First-principles data

Formula, Space group, Functional, Remark, MgYCu4–MgYCo4 mixing energy (F-43m endmembers as reference) [meV per atom]
MgYCo3Cu, R3m, LDA, doubtful: it includes the strain energy of another functional's geometry, 17.82